Simulation summary

elementary step Co(CO)2(NO)* + * → Co(CO)(NO)* + CO* on Co(0001) by harmonic transition-state theory on RPBE//rev-vdW-DF2 => log10 of the forward rate constant in s⁻¹ at 200 °C 1.3, log10 of the forward rate constant in s⁻¹ at 300 °C 3.0, log10 of the forward rate constant in s⁻¹ at 400 °C 4.3